Q: What does ωB97M-V//ωB97X-D3(BJ) give for gaseous OsMe4⁻ (anion of: tetramethylosmium)?
A: The 2S+1 (ground state) is 2.

Q: What does rev-vdW-DF2 give for the dissociation step *CH$_{3}$C(C)C → *CH$_{3}$CC + *C on the (111) facet of Ir (remark: not checked against measurements)?
A: The reaction energy at infinite separation of the adsorbed species is 0.09 eV.

Task: estimate the r²SCAN ΔSCF on r²SCAN+rVV10 geometries result for a surface Ru atom (bonded to 9 Ru, and to N of the adsorbate; 1.1 Å below the adsorbate-free surface's top heavy atom) beside the adsorbed product of the step Ti(NMe2)4 → Ti(NMe2)3* + NMe2* on Ru(0001)-p(2×2)-O (θ = 1/4, hcp sites) (adsorption density 0.99 nm⁻²) (remark: its lab check passed, but had no case like this; the product may have lower forms).
Answer: Ru 3d5/2 binding energy (referenced to the Fermi level, calibrated to one measured line) 280.01 eV, binding energy offset of the ruthenium 3d5/2 photoemission peak from the substrate's own peak 0.01 eV, initial-state term of ΔE$_{B}$(Ru 3d5/2) relative to the substrate line 0.01 eV and Ru 3d5/2 XPS shift due to final-state effects, measured from the substrate's own peak 0.00 eV

Q: What does binary-encounter-Bethe (BEB) theory on Hartree-Fock orbitals with an ωB97M-V threshold give for gaseous Sn(allyl)Me3 (name: (allyl)trimethyltin) (remark: not checked against measurements)?
A: The total electron-impact ionization cross section Q$_{ion}$(70 eV) is 20.3 Å², the total electron-impact ionization cross section Q$_{ion}$(100 eV) is 19.5 Å², the total electron-impact ionization cross section Q$_{ion}$(200 eV) is 15.1 Å², the total electron-impact ionization cross section Q$_{ion}$(500 eV) is 8.67 Å² and the total electron-impact ionization cross section Q$_{ion}$(1000 eV) is 5.21 Å².

Q: What does DFT-HSE06 give for interstitial Ca in diamond cubic Si (Fd-3m) (charge +1, spin 1/2, about C3v symmetry, nucleus: Ca with 10 Si at 2.55 to 2.83 Å, part of the defect and with the most spin) (remark: probably depends on the cell's size)?
A: The ⁴³Ca nuclear quadrupole coupling constant is 0.34 MHz, the η is 0.00, the Voronoi spin population of the atom is 0.072 electrons, the s-orbital spin population in the atom's PAW sphere is 0.002 electrons and the atomic d spin population ρ$_{d}$ (PAW sphere) is 0.047 electrons.

Q: What does CCSD(T)//ωB97X-D3(BJ) give for gaseous TaFCl2 (name: dichlorofluorotantalum) (remark: not checked against measurements; a ground state's spin is unsure)?
A: The IP_vert is 7.87 eV, the adiabatic ionization potential is 7.79 eV, the EA_vert is 1.07 eV and the adiabatic electron affinity is 1.25 eV.

Q: What does RPBE on rescaled rev-vdW-DF2 geometries give for the Sc_Si defect 2.5 Å beneath the Ni/Si-terminated (111) surface of NiSi (b < a < c setting) (remark: the same calculation in rev-vdW-DF2 missed its lab check on pure metals)?
A: The formation energy of substitutional Sc on the Si site (referenced to the elemental solids) is -0.15 eV and the segregation energy relative to the equivalent site 4.9 Å below the surface (negative if this site is favored) is -0.24 eV.

Q: What does CCSD(T)//ωB97X-D3(BJ) give for gas-phase negative ion formation via e⁻ + CHFBrI → CHFBr⁻ + I (remark: not checked against measurements)?
A: The 0 K thermochemical threshold energy is 0.68 eV.